{"formula": "amorphous SiO2 with 4.1 OH per nm²", "case": "reaction O-[C3H9Si]* + MoF6 → O-MoF5* + [C3H9Si]F at a full inhibitor layer of (dimethylamino)trimethylsilane (bound by SiMe3(NMe2) + H* → SiC3H9* + C2H7N; 2.8 per nm²), less one molecule per cell,, 1.45 nm² cell, gas at 10 Pa", "xc": "transition-state theory on rev-vdW-DF2//r²SCAN+rVV10", "remark": "not checked against measurements; an unconfirmed saddle; one patch of a glass that a learned potential made; the slab has a lower form; with estimated vibrations", "log10 of the rate constant of the reaction from the adsorbed state in s⁻¹ (400 °C)": -1.2}
{"formula": "amorphous Si3N4 with 4.3 NH2 and 4.3 NH per 100 Å² of surface", "case": "reaction [C7H5O2]* + HfCl4 → Cl* + [C7H5O2]HfCl3 at a full inhibitor layer of benzoic acid (bound by PhCOOH + NH2* → C7H5O2* + NH3; 4.3 per nm²), less one molecule per cell,, supercell area 1.16 nm², p_gas = 10 Pa", "xc": "transition-state theory on optB88-vdW//r²SCAN+rVV10", "remark": "not checked against measurements; its edge-sharing tetrahedra may be unusually reactive; one patch of a glass that a learned potential made; the slab has a lower form; with estimated vibrations", "log10 of the rate constant of the reaction from the adsorbed state in s⁻¹ (250 °C)": -7.5}
{"formula": "clean Ru(0001) surface", "case": "reaction [C6H15O3Si]* + RuCp2 → C5H5* + [C6H15O3Si]Ru(C5H5)* (RuCp2 = bis(cyclopentadienyl)ruthenium) at a full inhibitor layer of trimethoxy(propyl)silane (bound by Si(nPr)(OMe)3 → SiC6H15O3* + ½ H2; 1.9 per nm²), supercell area 1.57 nm², p_gas = 10 Pa", "xc": "transition-state theory on optB88-vdW//r²SCAN+rVV10", "remark": "not checked against measurements; a structure isn't fully relaxed; from a constrained structure, not a true saddle; with estimated vibrations", "log10 of the rate constant of the reaction from the adsorbed state in s⁻¹ (250 °C)": -30.3}
{"formula": "amorphous HfO2 with 6.7 OH per 100 Å² of surface", "case": "reaction [CH3S]* + Hf(NMe2)4 → NMe2* + [CH3S]Hf(NMe2)3 (Hf(NMe2)4 = tetrakis(dimethylamido)hafnium) at a full inhibitor layer of methanethiol (bound by MeSH + OH* → CH3S* + H2O; 3.3 per nm²), less one molecule per cell,, supercell area 1.19 nm², p_gas = 10 Pa", "xc": "transition-state theory on ωB97M-V//r²SCAN+rVV10", "remark": "not checked against measurements; from a constrained structure, not a true saddle; one patch of a glass that a learned potential made; the products lie above the transition state; with estimated vibrations", "log10 of the rate constant of the reaction from the adsorbed state in s⁻¹ (250 °C)": 7.4}